PET-MAD-S 1.6 (machine-learned potential) predicts that Sr2AsAt (R-3m) has an incompressibility of 25 GPa.

DFT (r2SCAN) predicts that the Zr_Ca defect in CaMgY2 (P4mm) (site fraction 1/8) has a lattice parameter along the a axis of 3.631 Å, a c-axis lattice parameter of 9.629 Å, an average nearest-neighbor distance at the 12-coordinate dopant site of 3.477 Å and a relative change in mean atomic volume of -2.785 %.